Simulation summary

Crystal & Case & Functional & Remark & Result \\
\hline
gaseous Pt(OAc)⁺ & cation of: (acetato)platinum & ωB97M-V//ωB97X-D3(BJ) & - & ground-state spin multiplicity 1 \\
InGaZnO4 with an amorphous structure & In atom (with a share of the trapped electrons; neighbours O at 2.10, 2.12, 2.18 and 2.34 Å; nearest metal In at 2.93 Å; 1.58 Å from the defect) at an O vacancy holding one H (charge -1; as H on metal; the missing O was bonded to 2 In, 1 Ga and 1 Zn; nearest metals In at 1.6 Å, In at 2.0 Å, Zn at 2.2 Å, Ga at 3.3 Å and Ga at 3.4 Å) & DFT (r2SCAN) & not checked against measurements; a learned potential made the glass; metals trap two of the electrons, and in HSE06 such forms are almost never as stable as charge +1; without the cell's charged background, about 0.2 eV higher per unit of positive charge; with the core hole its sign may differ & initial-state In 1s binding-energy shift (relative to its element's mean in the defect-free film) 0.06 eV; initial-state In 1s binding-energy shift (relative to the same atom without the defect) 0.30 eV \\
Si0.5Ge0.5(100) 2×1 with a single H bonded to each dimer atom & etch step (*Ge)(*GeH)(*Si)SiH + HCl(g) → (*Ge)(*GeH)(*Si)SiCl + H2(g) (HCl replacing H), at a site where one Si atom starts bonded to H at 1.49, Si at 2.36, Ge at 2.40, Ge at 2.45 Å, 1.22 nm² cell & r2SCAN+rVV10 & one random arrangement of the alloy & Si-Cl distance at the transition state (a bond that the reaction forms) 2.66 Å; H-H distance at the transition state (a bond that the reaction forms) 0.87 Å; Cl-H distance at the transition state (a bond that the reaction breaks) 1.80 Å; Si-H distance at the transition state (a bond that the reaction breaks) 1.75 Å; lower bound on the transition state's imaginary frequency 629 cm-1 \\
amorphous SiO2 with 4.1 OH per nm² & etch step (*O)SiF3 + CF4(g) → *OCF3 + SiF4(g) (CF4 breaking the last Si-O back bond; once the site has reacted with 2 HF), at the Si that starts bonded to F at 1.56, F at 1.57, F at 1.57 and O at 1.60 Å, whose 1.60 Å bond breaks, 1.45 nm² cell & transition-state theory on r2SCAN+rVV10 & this method missed its lab check on barriers; one patch of a glass that a learned potential made; one site of one small amorphous model; the surface is metastable, as it has a lower form & log10 of the rate of crossing the barrier in s⁻¹ (from the gas at 1 Torr, per free site, 25 °C) -41.0; log10 of the rate of crossing the barrier in s⁻¹ (from the gas at 1 Torr, per free site, 250 °C) -22.7; log10 of the rate of crossing the barrier in s⁻¹ (from the gas at 1 Torr, per free site, 600 °C) -12.7; log10 of the rate constant of crossing the barrier in s⁻¹ (from the adsorbed state, 25 °C) -35.2; log10 of the rate constant of crossing the barrier in s⁻¹ (from the adsorbed state, 250 °C) -15.1; log10 of the rate constant of crossing the barrier in s⁻¹ (from the adsorbed state, 600 °C) -4.3 \\